DFT results

At the r2SCAN+rVV10 level, barium and tantalum co-doped HfO2, antipolar orthorhombic phase (Pbca), at 3.12% and 6.25% of cation sites, respectively (zero external stress, random alloy modelled by one Hf29Ta2BaO64 SQS) shows a mean Bader charge of Ta of 3.04 e, a mean Bader charge of Hf of 2.73 e, a mean Bader charge of Ba of 1.54 e and a mean Bader charge of O of -1.35 e.